First-principles data

Crystal  Case  Method  Remark  Result
Ge  Be at a substitutional site (BeGe), at the measured lattice, charge -2, Td symmetry, local vibrational mode: the only one, 3-fold degenerate  r²SCAN  -  share of the mode's kinetic energy (on the defect's Be) 0.93
rearranged form of amorphous HfO2 with F, then modified (O replaced by 2 F: 0.8 per nm²)  recoil ejection of HfF from the surface, simulated at 0 K in a 1.19 nm² cell, one trajectory: HfF (2 Hf-O and 5 Hf-F bonds to the surface, Hf 1.77 Å below the highest atom) kicked as a whole along the outward normal with 16.41 eV, the departing fragment being the kicked atoms plus any ligands held on them, less any that have broken away  r²SCAN molecular dynamics  may be off, as the trajectory didn't conserve energy well; a learned potential made the glass  rise of the departing fragment (at 136.73 fs) 3.51 Å; rise of the departing fragment (at 163.44 fs) 4.01 Å; rise of the departing fragment (at 189.04 fs) 4.55 Å; rise of the departing fragment (at 213.04 fs) 5.05 Å
wet-etch step in which HF in water breaks the Ga-O bond of the Ga2O3 cluster model GaCl2(H2O)-OGa(OH)2(H2O)  3 additional explicit waters, etchant concentration 1 mol/L, via initial coordination of the entering group to the metal  LC-ωPBE-D3(BJ)/SMD//B3LYP-D4  this method missed its lab check; the change with temperature is unreliable; the metal has fewer neighbors than in many solids, so may react far more easily than its film; the metal may hold too few waters; ωB97M-V's barriers on metals are below measured ones; forms with a further bridge, which can be much lower, were left out  log10 of the Eyring rate per bond in s⁻¹ (80 °C, 1 mol/L of etchant) 8.0
*N2O → *N2 + *O on CO*-precovered Ru(0001), 9.8 CO* nm⁻²  surface cell area 1.02 nm²  harmonic transition-state theory on optB88-vdW//rev-vdW-DF2  the same calculation in rev-vdW-DF2 missed its lab check on clean surfaces' barriers  log10 of the forward rate constant in s⁻¹ (200 °C) 8.0; log10 of the forward rate constant in s⁻¹ (300 °C) 8.8; log10 of the forward rate constant in s⁻¹ (400 °C) 9.3; log10 of the backward rate constant in s⁻¹ (300 °C, per site at unit coverages) -15.6; log10 of the reaction probability per collision from the gas (300 °C, if the layer doesn't block it) -0.2
beta-Ga2O3  Ag-on-Ga substitution (AgGa), charge -1, spin 1/2, on the Ga site with 6 O at a mean 2.00 Å, about C1 symmetry, nucleus: O with 3 Ga at 1.85 to 2.04 Å and 1 Ag at 2.25 Å, 2.25 Å from the atom with the most spin  PBEsol on HSE06 geometries  -  isotropic ¹⁷O hyperfine coupling a -32.9 MHz; axial ¹⁷O hyperfine coupling b (A∥ = a + 2b) -14.2 MHz; quadrupole coupling eQVzz/h of ¹⁷O -2.67 MHz; net spin on the atom (in its Voronoi cell) 0.087 electrons
breakdown of surface-bound CCHCHCC to adsorbed CHCHC and C2 fragments on (010)-oriented ScSi (Sc/Si surface termination, unit cell edges c < a < b)  -  harmonic transition-state theory on optB88-vdW//rev-vdW-DF2  the same calculation in rev-vdW-DF2 missed its lab check on barriers  log10 of the forward rate constant in s⁻¹ (200 °C) 3.2; log10 of the forward rate constant in s⁻¹ (300 °C) 4.9; log10 of the forward rate constant in s⁻¹ (400 °C) 6.1; log10 of the backward rate constant in s⁻¹ (300 °C, per site at unit coverages) 1.9
elementary step Al(CH3)2Cl* → Al(CH3)Cl* + CH3* on NiAl(110) (Al/Ni termination) precovered with 1.2 N,N'-diisopropylacetamidinate per nm²  1.64 nm² cell, iPr-amd: N,N'-diisopropylacetamidinate  RPBE//rev-vdW-DF2  the barrier may be too high, as the path starts above the reactants' lowest state; the saddle has no imaginary mode on a rigid slab; the reactant is unbound in this method, so this means little  activation barrier from the adsorbed reactant 0.48 eV
the gas-phase oxidative addition RhCl3 + N2H4 → Rh(NH2)2Cl3  -  transition-state theory with Eckart tunneling on PBE0-D3(BJ)//ωB97X-D3(BJ)  the same calculation in ωB97M-V missed its lab check on rates; a ground state's spin is unsure; spin-contaminated; may be far slower at low pressure; the pair may be trapped as a complex  log10 of the rate constant in cm³ molecule⁻¹ s⁻¹ (100 °C, high-pressure limit) -13.8; log10 of the rate constant in cm³ molecule⁻¹ s⁻¹ (200 °C, high-pressure limit) -13.9; log10 of the rate constant in cm³ molecule⁻¹ s⁻¹ (300 °C, high-pressure limit) -13.9; log10 of the rate constant in cm³ molecule⁻¹ s⁻¹ (400 °C, high-pressure limit) -13.8
reaction SiH3CH3* → SiH2CH3* + H* on Si-terminated NiSi2(111) precovered with 5.2 CH2CHCH2 per nm²  surface cell area 1.15 nm²  harmonic transition-state theory on RPBE//rev-vdW-DF2  the layer has a lower arrangement that the search missed; the surface itself rearranges; the search may have missed a lower arrangement of the layer  log10 of the reaction probability per collision from the gas (300 °C, if the layer doesn't block it) -24.3
amorphous InGaZnO4 (cooled at 270 K/ps)  O vacancy holding one H (charge 0; as H on metal; the missing O was bonded to 2 In, 1 Ga and 1 Zn; nearest metals In at 2.1 Å, Zn at 2.2 Å, In at 2.3 Å, Ga at 3.2 Å and Ga at 3.4 Å)  HSE06  not checked against measurements; a learned potential made the glass; it may ionize in a larger cell  energy relative to the mean of the two neighbouring charge states (positive if this form is never stable) 0.98 eV
reaction [In(C2H3N3)2(H2O)4]³⁺ ⇌ [In(C2H3N3)2(OH)(H2O)3]²⁺ + H⁺ in aqueous solution  ligand, in any protonation state: 1,2,4-triazole  ωB97M-V/C-PCM//B3LYP-D4 with no outer waters and a literature proton hydration energy  the same calculation in ωB97M-V/SMD missed its lab check  pKa at 25 °C -5.8
reaction SiH3CH3* → SiH2CH3* + H* on Si-terminated CoSi2(111) precovered with 1.8 PF3 per nm²  surface cell area 1.12 nm²  r²SCAN+rVV10//rev-vdW-DF2  not checked against measurements  reaction energy (each species adsorbed separately) -1.24 eV